DFT results

With rev-vdW-DF2, we obtain for the Langmuir–Hinshelwood step BH3* + F* → BH2* + HF* on the (110) surface of Mo precovered with 10.7 F per nm² (A = 1.12 nm²) (remark: this method missed its lab check on clean surfaces' barriers; the layer rearranges into a higher form than its reference, and a lower one may exist; an adsorbed state may be short-lived; the layer has a lower arrangement that the search missed) a reverse barrier height, E_b,rev, from products at infinite separation on the surface of 0.87 eV. Calculations on I transfer to the surface (SiH3I* → SiH3* + I*) on the Si-terminated C54-TiSi2(111) slab with a preadsorbed Si adlayer of 15.4 atoms nm⁻² (A = 1.36 nm²) with optB88-vdW//rev-vdW-DF2 (remark: the same calculation in rev-vdW-DF2 missed its lab check on clean surfaces' barriers; the surface itself rearranges; the layer rearranges into a lower form than its reference; the layer is metastable) yield a reverse barrier height, E_b,rev, from products at infinite separation on the surface of 2.18 eV. With RPBE//rev-vdW-DF2, we obtain for the reaction H2* → 2 H* on Ru(0001) precovered with 2.5 chd per nm² (1.59 nm² cell, chd: 1,3-cyclohexadiene) a reverse barrier height, E_b,rev, from products at infinite separation on the surface of 0.67 eV and an E_TS relative to the gas-phase reactant of 0.02 eV. With optB88-vdW//rev-vdW-DF2, we obtain for the reaction MoF6* → MoF5* + F* on Si-terminated tetragonal MoSi2(112) precovered with 9.7 F per nm² (1.24 nm² cell) (remark: the same calculation in rev-vdW-DF2 missed its lab check on clean surfaces' barriers; the surface itself rearranges; the layer rearranges into a higher form than its reference, and a lower one may exist; an adsorbed state may be short-lived; it may split as it lands; the barrier may be too high, as the path starts above the reactants' lowest state; may include a further rebuilding of the surface) a reverse barrier height, E_b,rev, from products at infinite separation on the surface of 0.23 eV. With RPBE//rev-vdW-DF2, we obtain for Si2H6* dissociation to SiH3SiH2* + H* on Si/Rh(111) with 9.9 Si atoms/nm² (A = 1.01 nm²) a reverse barrier height, E_b,rev, from products at infinite separation on the surface of 1.25 eV and an E_TS relative to the gas-phase reactant of 0.48 eV.